compound & symmetry & functional & result \\
\hline
NiBa$_{2}$Po$_{3}$O$_{12}$ & R$\bar{3}$m & r²SCAN & states at Fermi level with spin-orbit coupling 0.10 per eV per atom \\
CaPd6Bi2 & P-3m1 & r²SCAN & states at Fermi level with spin-orbit coupling 0.49 per eV per atom \\
Au$_{2}$La$_{2}$Ge$_{3}$ & Cmcm & r²SCAN & states at Fermi level with spin-orbit coupling 0.25 per eV per atom \\
Pt$_{6}$MoMg & P4/mmm & r²SCAN & states at Fermi level with spin-orbit coupling 0.51 per eV per atom \\
Ag3Bi2GeTe6 & C2/m & r2SCAN+rVV10 & states at Fermi level with spin-orbit coupling 0.29 per eV per atom \\
Am$_{3}$LaN$_{4}$ & Cmmm & r²SCAN & states at Fermi level with spin-orbit coupling 0.97 per eV per atom \\
Bi$_{3}$MnZr$_{5}$ & P$\bar{6}$2m & r²SCAN & states at Fermi level with spin-orbit coupling 0.55 per eV per atom \\
Sn$_{4}$Pt$_{3}$U$_{3}$ & I$\bar{4}$3d & r²SCAN & states at Fermi level with spin-orbit coupling 1.01 per eV per atom \\
Sn$_{4}$PdMg & I4/mcm & r²SCAN & states at Fermi level with spin-orbit coupling 0.39 per eV per atom \\
PaNiBa$_{2}$O$_{6}$ & Fm$\bar{3}$m & r2SCAN+U & states at Fermi level with spin-orbit coupling 0.18 per eV per atom \\
HfPd14Zn & P4/mmm & r²SCAN & states at Fermi level with spin-orbit coupling 0.86 per eV per atom \\
Zn$_{4}$Pt$_{3}$PdSr$_{2}$ & P$\bar{4}$m2 & r²SCAN & states at Fermi level with spin-orbit coupling 0.31 per eV per atom \\
FeTaSi & P$\bar{6}$2m & r²SCAN & states at Fermi level with spin-orbit coupling 0.42 per eV per atom; cohesive energy with spin-orbit coupling 6.11 eV/atom \\
Zn$_{6}$AgPt & P$\bar{6}$m2 & r²SCAN & states at Fermi level with spin-orbit coupling 0.28 per eV per atom \\
AgCa$_{2}$Sb$_{2}$ & C2/m & r2SCAN+rVV10 & states at Fermi level with spin-orbit coupling 0.09 per eV per atom \\
InAuMgCa & C2/m & r²SCAN & states at Fermi level with spin-orbit coupling 0.40 per eV per atom \\